Calculations on monoclinic CoTi6N3 [No. 11] with r2SCAN meta-GGA yield an intraband plasma frequency of 1.70 eV, a √⟨v_F²⟩ of 1.65 ×10⁵ m/s, a product of electrical resistivity ρ and carrier mean free path λ of 30.4 ×10⁻¹⁶ Ω m², a plasma frequency along the direction where it is lowest of 1.29 eV, a Drude plasma energy (maximum over directions) of 2.03 eV and a resistivity × MFP along the best axis of 22.3 ×10⁻¹⁶ Ω m². With r2SCAN meta-GGA, we obtain for Zr6TiGa2 [P-62m] an intraband plasma frequency of 2.82 eV, a √⟨v_F²⟩ of 2.90 ×10⁵ m/s, a product of electrical resistivity ρ and carrier mean free path λ of 18.9 ×10⁻¹⁶ Ω m², a plasma frequency along the direction where it is lowest of 2.79 eV, a Drude plasma energy (maximum over directions) of 2.88 eV and a resistivity × MFP along the best axis of 18.1 ×10⁻¹⁶ Ω m². With r2SCAN meta-GGA, we obtain for tetragonal MnPd6As [No. 123] an intraband plasma frequency of 3.91 eV, a √⟨v_F²⟩ of 3.90 ×10⁵ m/s, a product of electrical resistivity ρ and carrier mean free path λ of 15.0 ×10⁻¹⁶ Ω m², a plasma frequency along the direction where it is lowest of 3.76 eV, a Drude plasma energy (maximum over directions) of 4.19 eV and a resistivity × MFP along the best axis of 13.3 ×10⁻¹⁶ Ω m². Calculations on orthorhombic La4RhPt3 [No. 25] with r2SCAN meta-GGA yield an intraband plasma frequency of 4.41 eV, a √⟨v_F²⟩ of 5.24 ×10⁵ m/s, a product of electrical resistivity ρ and carrier mean free path λ of 14.1 ×10⁻¹⁶ Ω m², a plasma frequency along the direction where it is lowest of 3.51 eV, a Drude plasma energy (maximum over directions) of 4.97 eV and a resistivity × MFP along the best axis of 11.3 ×10⁻¹⁶ Ω m². With r2SCAN meta-GGA, we obtain for tetragonal YNi4In6 [No. 121] an intraband plasma frequency of 2.42 eV, a √⟨v_F²⟩ of 4.00 ×10⁵ m/s, a product of electrical resistivity ρ and carrier mean free path λ of 35.0 ×10⁻¹⁶ Ω m², a plasma frequency along the direction where it is lowest of 2.28 eV, a Drude plasma energy (maximum over directions) of 2.49 eV and a resistivity × MFP along the best axis of 33.3 ×10⁻¹⁶ Ω m². With r2SCAN meta-GGA, we obtain for cubic Y6Sn2ON [No. 225] an intraband plasma frequency of 3.73 eV, a √⟨v_F²⟩ of 4.20 ×10⁵ m/s and a product of electrical resistivity ρ and carrier mean free path λ of 15.9 ×10⁻¹⁶ Ω m². With r2SCAN+rVV10, we obtain for monoclinic La6Si2AsTe3 [No. 12] an intraband plasma frequency of 2.59 eV, a √⟨v_F²⟩ of 5.84 ×10⁵ m/s, a product of electrical resistivity ρ and carrier mean free path λ of 43.3 ×10⁻¹⁶ Ω m², a plasma frequency along the direction where it is lowest of 2.38 eV, a Drude plasma energy (maximum over directions) of 2.75 eV and a resistivity × MFP along the best axis of 38.3 ×10⁻¹⁶ Ω m². Calculations on trigonal ZnMnAsO6 [No. 163] with r2SCAN+U yield an intraband plasma frequency of 1.54 eV, a √⟨v_F²⟩ of 1.42 ×10⁵ m/s, a product of electrical resistivity ρ and carrier mean free path λ of 32.5 ×10⁻¹⁶ Ω m², a plasma frequency along the direction where it is lowest of 1.00 eV, a Drude plasma energy (maximum over directions) of 2.26 eV and a resistivity × MFP along the best axis of 15.7 ×10⁻¹⁶ Ω m². Calculations on ScRu4Sn6 [I-42m] with r2SCAN meta-GGA yield an intraband plasma frequency of 1.49 eV, a √⟨v_F²⟩ of 1.55 ×10⁵ m/s, a product of electrical resistivity ρ and carrier mean free path λ of 39.1 ×10⁻¹⁶ Ω m², a plasma frequency along the direction where it is lowest of 1.38 eV, a Drude plasma energy (maximum over directions) of 1.55 eV and a resistivity × MFP along the best axis of 38.3 ×10⁻¹⁶ Ω m². With r2SCAN meta-GGA, we obtain for orthorhombic MgZrSn [No. 62] an intraband plasma frequency of 2.29 eV, a √⟨v_F²⟩ of 3.45 ×10⁵ m/s, a product of electrical resistivity ρ and carrier mean free path λ of 35.5 ×10⁻¹⁶ Ω m², a plasma frequency along the direction where it is lowest of 1.94 eV, a Drude plasma energy (maximum over directions) of 2.50 eV and a resistivity × MFP along the best axis of 31.7 ×10⁻¹⁶ Ω m². With r2SCAN meta-GGA, we obtain for orthorhombic Sc8GaAl2 [No. 71] an intraband plasma frequency of 1.25 eV, a √⟨v_F²⟩ of 1.39 ×10⁵ m/s, a product of electrical resistivity ρ and carrier mean free path λ of 49.1 ×10⁻¹⁶ Ω m², a plasma frequency along the direction where it is lowest of 0.92 eV, a Drude plasma energy (maximum over directions) of 1.48 eV and a resistivity × MFP along the best axis of 39.3 ×10⁻¹⁶ Ω m². Calculations on Ce3AlC [Pm-3m] with r2SCAN meta-GGA yield an intraband plasma frequency of 2.19 eV, a √⟨v_F²⟩ of 2.24 ×10⁵ m/s, a product of electrical resistivity ρ and carrier mean free path λ of 27.3 ×10⁻¹⁶ Ω m² and a spin polarisation of the current of -40 %. With r2SCAN meta-GGA, we obtain for Sc3RuGa3Ge2 [P-62m] an intraband plasma frequency of 2.21 eV, a √⟨v_F²⟩ of 3.63 ×10⁵ m/s, a product of electrical resistivity ρ and carrier mean free path λ of 37.3 ×10⁻¹⁶ Ω m², a plasma frequency along the direction where it is lowest of 1.94 eV, a Drude plasma energy (maximum over directions) of 2.67 eV and a resistivity × MFP along the best axis of 25.4 ×10⁻¹⁶ Ω m². Calculations on cubic ZnMn2Se4 [No. 227] with r2SCAN meta-GGA yield an intraband plasma frequency of 2.28 eV, a √⟨v_F²⟩ of 3.31 ×10⁵ m/s, a product of electrical resistivity ρ and carrier mean free path λ of 32.6 ×10⁻¹⁶ Ω m² and a spin polarisation of the current of 100 %. With r2SCAN meta-GGA, we obtain for rhombohedral Y8CO4N3 [No. 166] an intraband plasma frequency of 5.29 eV, a √⟨v_F²⟩ of 8.65 ×10⁵ m/s, a product of electrical resistivity ρ and carrier mean free path λ of 15.3 ×10⁻¹⁶ Ω m², a plasma frequency along the direction where it is lowest of 5.12 eV, a Drude plasma energy (maximum over directions) of 5.37 eV and a resistivity × MFP along the best axis of 15.0 ×10⁻¹⁶ Ω m². Calculations on monoclinic Cr5Te2Se6 [No. 12] with r2SCAN meta-GGA yield an intraband plasma frequency of 1.97 eV, a √⟨v_F²⟩ of 3.14 ×10⁵ m/s, a product of electrical resistivity ρ and carrier mean free path λ of 44.0 ×10⁻¹⁶ Ω m², a plasma frequency along the direction where it is lowest of 1.77 eV, a Drude plasma energy (maximum over directions) of 2.16 eV and a resistivity × MFP along the best axis of 37.4 ×10⁻¹⁶ Ω m². Calculations on tetragonal NbIr2Cu [No. 139] with r2SCAN meta-GGA yield an intraband plasma frequency of 5.69 eV, a √⟨v_F²⟩ of 5.92 ×10⁵ m/s, a product of electrical resistivity ρ and carrier mean free path λ of 9.49 ×10⁻¹⁶ Ω m², a plasma frequency along the direction where it is lowest of 4.98 eV, a Drude plasma energy (maximum over directions) of 6.89 eV and a resistivity × MFP along the best axis of 6.62 ×10⁻¹⁶ Ω m². With r2SCAN meta-GGA, we obtain for orthorhombic YGe2 [No. 63] an intraband plasma frequency of 5.21 eV, a √⟨v_F²⟩ of 7.14 ×10⁵ m/s, a product of electrical resistivity ρ and carrier mean free path λ of 14.5 ×10⁻¹⁶ Ω m², a plasma frequency along the direction where it is lowest of 2.73 eV, a Drude plasma energy (maximum over directions) of 6.43 eV and a resistivity × MFP along the best axis of 10.0 ×10⁻¹⁶ Ω m². With r2SCAN meta-GGA, we obtain for cubic MgRhAuZn [No. 216] an intraband plasma frequency of 6.42 eV, a √⟨v_F²⟩ of 6.45 ×10⁵ m/s and a product of electrical resistivity ρ and carrier mean free path λ of 8.91 ×10⁻¹⁶ Ω m². Calculations on tetragonal CaPdPtGe2 [No. 129] with r2SCAN meta-GGA yield an intraband plasma frequency of 4.94 eV, a √⟨v_F²⟩ of 6.39 ×10⁵ m/s, a product of electrical resistivity ρ and carrier mean free path λ of 13.2 ×10⁻¹⁶ Ω m², a plasma frequency along the direction where it is lowest of 3.04 eV, a Drude plasma energy (maximum over directions) of 5.66 eV and a resistivity × MFP along the best axis of 9.93 ×10⁻¹⁶ Ω m². Calculations on MnNiP [Pnma] with r2SCAN meta-GGA yield an intraband plasma frequency of 3.07 eV, a √⟨v_F²⟩ of 3.25 ×10⁵ m/s, a product of electrical resistivity ρ and carrier mean free path λ of 17.7 ×10⁻¹⁶ Ω m², a plasma frequency along the direction where it is lowest of 2.36 eV, a Drude plasma energy (maximum over directions) of 3.76 eV and a resistivity × MFP along the best axis of 11.8 ×10⁻¹⁶ Ω m². Calculations on orthorhombic CaIrZn3 [No. 63] with r2SCAN meta-GGA yield an intraband plasma frequency of 3.82 eV, a √⟨v_F²⟩ of 4.48 ×10⁵ m/s, a product of electrical resistivity ρ and carrier mean free path λ of 16.6 ×10⁻¹⁶ Ω m², a plasma frequency along the direction where it is lowest of 3.73 eV, a Drude plasma energy (maximum over directions) of 3.92 eV and a resistivity × MFP along the best axis of 16.3 ×10⁻¹⁶ Ω m². With r2SCAN meta-GGA, we obtain for tetragonal CrRu4Al3 [No. 123] an intraband plasma frequency of 4.63 eV, a √⟨v_F²⟩ of 4.36 ×10⁵ m/s, a product of electrical resistivity ρ and carrier mean free path λ of 12.1 ×10⁻¹⁶ Ω m², a plasma frequency along the direction where it is lowest of 1.46 eV, a Drude plasma energy (maximum over directions) of 5.57 eV and a resistivity × MFP along the best axis of 8.56 ×10⁻¹⁶ Ω m². With r2SCAN meta-GGA, we obtain for tetragonal MnPd4Au3 [No. 139] an intraband plasma frequency of 5.26 eV, a √⟨v_F²⟩ of 6.94 ×10⁵ m/s, a product of electrical resistivity ρ and carrier mean free path λ of 14.3 ×10⁻¹⁶ Ω m², a plasma frequency along the direction where it is lowest of 5.25 eV, a Drude plasma energy (maximum over directions) of 5.26 eV and a resistivity × MFP along the best axis of 13.6 ×10⁻¹⁶ Ω m². With r2SCAN meta-GGA, we obtain for Sc3Zr3FeSb2 [P-62m] an intraband plasma frequency of 2.12 eV, a √⟨v_F²⟩ of 2.38 ×10⁵ m/s, a product of electrical resistivity ρ and carrier mean free path λ of 28.6 ×10⁻¹⁶ Ω m², a plasma frequency along the direction where it is lowest of 1.57 eV, a Drude plasma energy (maximum over directions) of 2.93 eV and a resistivity × MFP along the best axis of 16.6 ×10⁻¹⁶ Ω m². Calculations on orthorhombic Sc7GeS5 [No. 63] with r2SCAN meta-GGA yield an intraband plasma frequency of 2.40 eV, a √⟨v_F²⟩ of 2.64 ×10⁵ m/s, a product of electrical resistivity ρ and carrier mean free path λ of 24.6 ×10⁻¹⁶ Ω m², a plasma frequency along the direction where it is lowest of 1.91 eV, a Drude plasma energy (maximum over directions) of 2.66 eV and a resistivity × MFP along the best axis of 20.5 ×10⁻¹⁶ Ω m². With r2SCAN meta-GGA, we obtain for cubic ScMgCuAu [No. 216] an intraband plasma frequency of 5.98 eV, a √⟨v_F²⟩ of 6.77 ×10⁵ m/s and a product of electrical resistivity ρ and carrier mean free path λ of 9.61 ×10⁻¹⁶ Ω m². Calculations on trigonal Ba3SnSb2O9 [No. 164] with r2SCAN meta-GGA yield an intraband plasma frequency of 2.52 eV, a √⟨v_F²⟩ of 6.96 ×10⁵ m/s, a product of electrical resistivity ρ and carrier mean free path λ of 56.9 ×10⁻¹⁶ Ω m², a plasma frequency along the direction where it is lowest of 2.44 eV, a Drude plasma energy (maximum over directions) of 2.68 eV and a resistivity × MFP along the best axis of 56.6 ×10⁻¹⁶ Ω m². Calculations on tetragonal Hf2Ni9Zn [No. 123] with r2SCAN meta-GGA yield an intraband plasma frequency of 2.61 eV, a √⟨v_F²⟩ of 2.78 ×10⁵ m/s, a product of electrical resistivity ρ and carrier mean free path λ of 24.5 ×10⁻¹⁶ Ω m², a plasma frequency along the direction where it is lowest of 2.23 eV, a Drude plasma energy (maximum over directions) of 2.78 eV and a resistivity × MFP along the best axis of 20.9 ×10⁻¹⁶ Ω m². With r2SCAN meta-GGA, we obtain for triclinic La6CoPtIn2 [No. 2] an intraband plasma frequency of 2.21 eV, a √⟨v_F²⟩ of 2.91 ×10⁵ m/s, a product of electrical resistivity ρ and carrier mean free path λ of 31.6 ×10⁻¹⁶ Ω m², a plasma frequency along the direction where it is lowest of 1.77 eV, a Drude plasma energy (maximum over directions) of 2.55 eV and a resistivity × MFP along the best axis of 25.2 ×10⁻¹⁶ Ω m². With r2SCAN meta-GGA, we obtain for trigonal Y3Rh2Ir [No. 164] an intraband plasma frequency of 3.78 eV, a √⟨v_F²⟩ of 4.91 ×10⁵ m/s, a product of electrical resistivity ρ and carrier mean free path λ of 18.5 ×10⁻¹⁶ Ω m², a plasma frequency along the direction where it is lowest of 3.78 eV, a Drude plasma energy (maximum over directions) of 3.79 eV and a resistivity × MFP along the best axis of 18.4 ×10⁻¹⁶ Ω m². With r2SCAN meta-GGA, we obtain for orthorhombic La3CoAg2 [No. 65] an intraband plasma frequency of 2.92 eV, a √⟨v_F²⟩ of 3.41 ×10⁵ m/s, a product of electrical resistivity ρ and carrier mean free path λ of 21.0 ×10⁻¹⁶ Ω m², a plasma frequency along the direction where it is lowest of 2.86 eV, a Drude plasma energy (maximum over directions) of 3.03 eV and a resistivity × MFP along the best axis of 19.5 ×10⁻¹⁶ Ω m².